CuNi₃Si₄ in Pm, no. 6 by r²SCAN => ΔEf -0.3 eV per atom
Pt₂B in P4₂/mnm, no. 136 by r²SCAN => ΔEf -0.2 eV per atom
LaTa3O6 in P6322 by HSE06 => ΔEf -2.8 eV per atom
Na₅C₄S₂ in Immm, no. 71 by r²SCAN => ΔEf -0.7 eV per atom
Hg₂TeF₅ in C2, no. 5 by r2SCAN+rVV10 => ΔEf -1.8 eV per atom
Ti₄ZrC₅ in R-3m, no. 166 by r²SCAN => ΔEf -0.9 eV per atom
ReRuOsB6 in Amm2 by r²SCAN => ΔEf -0.4 eV per atom
Mg₄CuAg₂Li₅Ge₄Te₁₆ in P1, no. 1 by r²SCAN => ΔEf -0.6 eV per atom